formula & symmetry & system & theory & remark & result \\
\hline
Ba2LaPd4Sn3 & P-4m2 & neutral Pd vacancy (site 3 of 3), 30-atom cell & HSE & - & electronic density of states near the Fermi level (within about 0.4 eV) 0.504 states/eV per atom \\
Co3Ni3Cu & P63/m & - & r²SCAN & - & electronic density of states near the Fermi level (within about 0.4 eV) 0.930 states/eV per atom; spin polarisation in the vicinity of the Fermi level -68.79 %; highest spin magnetic moment among all atomic sites 1.996 μ_B \\
PtCu2Al2 & P3m1 & neutral Pt vacancy, 30-atom cell & LDA & - & electronic density of states near the Fermi level (within about 0.4 eV) 0.364 states/eV per atom \\
V2TiMoS8 & Pmm2 & - & rVV10 & - & electronic density of states near the Fermi level (within about 0.4 eV) 0.513 states/eV per atom; spin polarisation in the vicinity of the Fermi level 21.64 %; highest spin magnetic moment among all atomic sites 0.783 μ_B \\
Nb2VN3 & R32 & neutral Nb-on-V antisite, 24-atom cell & vdW-DF-cx & - & electronic density of states near the Fermi level (within about 0.4 eV) 0.175 states/eV per atom \\
AlCo2Si2 & P-3m1 & As substituting for Si, 1 in 18 & r2SCAN+rVV10 & - & electronic density of states near the Fermi level (within about 0.4 eV) 0.296 states/eV per atom \\
Zr5TaGe4 & P4/m & neutral Ge interstitial, 30-atom cell & mTASK & - & electronic density of states near the Fermi level (within about 0.4 eV) 0.431 states/eV per atom \\
Ag2AlCuSc4 & R-3m & neutral antisite Ag on the Sc sublattice (8-fold site), 32-atom cell & HSE12s & - & electronic density of states near the Fermi level (within about 0.4 eV) 0.566 states/eV per atom \\
Ba2Ag4Zn3Ga & P-4m2 & neutral Ag vacancy (site 2 of 3), 30-atom cell & vdW-DF2 & - & electronic density of states near the Fermi level (within about 0.4 eV) 0.542 states/eV per atom \\
CuPt7 & Fm-3m & Re substituting for Pt (next to 12 Pt), 1 in 28 & HSE & - & electronic density of states near the Fermi level (within about 0.4 eV) 0.716 states/eV per atom \\
In7Te & Fm-3m & neutral N interstitial, 32-atom cell & r2SCAN+SOC & - & electronic density of states near the Fermi level (within about 0.4 eV) 0.434 states/eV per atom \\
CsCl-type MnPd & - & Ag substituting for Mn, 12.5% Ag & r²SCAN & not the ground state & electronic density of states near the Fermi level (within about 0.4 eV) 0.414 states/eV per atom; spin polarisation in the vicinity of the Fermi level -35.75 %; cell spin magnetic moment 32.12 μ_B; highest spin magnetic moment among all atomic sites 4.301 μ_B \\
CaPd3Si2 & Imm2 & Ge substituting for Si (site 2 of 2), 1 in 12 & HSE & - & electronic density of states near the Fermi level (within about 0.4 eV) 0.290 states/eV per atom \\
AuLa2Rh3Sb4 & C222 & Ca substituting for La, 1 in 6 & WC & - & electronic density of states near the Fermi level (within about 0.4 eV) 0.525 states/eV per atom \\
Al8CoHf2 & P4/mmm & Ti substituting for Hf, 1 in 8 & r²SCAN & - & electronic density of states near the Fermi level (within about 0.4 eV) 0.366 states/eV per atom \\
Al8Pd4Sr & C2/m & - & GGA-PBEsol & - & electronic density of states near the Fermi level (within about 0.4 eV) 0.294 states/eV per atom \\
AgSbSe3 & C2/m & neutral Sb vacancy defect, 30-atom cell & LDA & - & electronic density of states near the Fermi level (within about 0.4 eV) 0.479 states/eV per atom \\
CNTiV & R3m & P substituting for N (next to 6 Ti), 1 in 8 & HSE & - & electronic density of states near the Fermi level (within about 0.4 eV) 0.330 states/eV per atom \\
AgCl6Te & Fm-3m & - & HSE & - & electronic density of states near the Fermi level (within about 0.4 eV) 0.125 states/eV per atom \\
palladium monotelluride (PdTe) & R-3m & neutral Te vacancy defect, 28-atom cell & mBEEF & - & electronic density of states near the Fermi level (within about 0.4 eV) 0.495 states/eV per atom \\
Cu3Pd7 & C2/m & neutral Pd vacancy defect (site 2 of 4), 30-atom cell & GGA-PBEsol & - & electronic density of states near the Fermi level (within about 0.4 eV) 1.061 states/eV per atom \\
Al4Ge2Y3 & P31m & - & GGA-PBEsol & - & electronic density of states near the Fermi level (within about 0.4 eV) 0.409 states/eV per atom \\
Al2C3Th2 & Pnnm & Ba substituting for Th, 1 in 8 & TM & - & electronic density of states near the Fermi level (within about 0.4 eV) 0.316 states/eV per atom \\
α′-Ag3In & - & Cu substituting for In, 1 in 8 & HSE & - & electronic density of states near the Fermi level (within about 0.4 eV) 0.252 states/eV per atom \\
AlAu2GaY & P4/nmm & neutral Ga vacancy defect, 30-atom cell & r²SCAN & - & electronic density of states near the Fermi level (within about 0.4 eV) 0.427 states/eV per atom \\
AsS5Sc6 & C2/m & - & r²SCAN & - & electronic density of states near the Fermi level (within about 0.4 eV) 0.492 states/eV per atom; Hill shear modulus 61.04 GPa; E_Hill 152.8 GPa; Poisson's ratio from the Hill-averaged bulk and shear moduli 0.251; longitudinal sound speed in the polycrystalline material 6.911 km s⁻¹; speed of sound (shear waves, polycrystal) 3.983 km s⁻¹ \\
Ir3Ru & P63/mmc & Cr substituting for Ru, 1 in 6 & HSE & - & electronic density of states near the Fermi level (within about 0.4 eV) 0.849 states/eV per atom \\
GaSe2TeY4 & P2/m & Sn substituting for Ga, 1 in 4 & GGA-PBEsol & - & electronic density of states near the Fermi level (within about 0.4 eV) 0.395 states/eV per atom \\
Mo4Si5Ti2 & C2/c & neutral antisite Ti on the Si sublattice (next to 4 Mo, 2 Si and 4 Ti), 44-atom cell & r2SCAN+SOC & - & electronic density of states near the Fermi level (within about 0.4 eV) 0.589 states/eV per atom \\
δ-AuSn & P63/mmc & Mo substituting for Au, 1 in 16 & r²SCAN & - & electronic density of states near the Fermi level (within about 0.4 eV) 0.427 states/eV per atom \\
Ag4GaSn & C2/m & neutral interstitial B atom, 24-atom cell & GGA-PBEsol & - & electronic density of states near the Fermi level (within about 0.4 eV) 0.289 states/eV per atom \\
AuCa2Pt & Fm-3m & Zr substituting for Ca, 1 in 16 & HSE & - & electronic density of states near the Fermi level (within about 0.4 eV) 0.416 states/eV per atom \\